InGaZnO₄ quenched into the amorphous state at 270 K ps⁻¹, Ga atom (bonded to 4 O and 1 H; to 4 O without the defect; 1.79 Å from the defect) at an O vacancy holding two H (charge 0; as two H on metals; the missing O was bonded to 2 In and 2 Zn; nearest metals Zn at 1.8 Å, Zn at 2.0 Å, In at 2.2 Å, Ga at 3.4 Å and Ga at 3.5 Å); HSE06 on r2SCAN geometries (remark: such values missed their lab check; a learned potential made the glass; includes a lasting rearrangement of the glass); ⁷¹Ga quadrupolar coupling constant C_Q: 15.2 MHz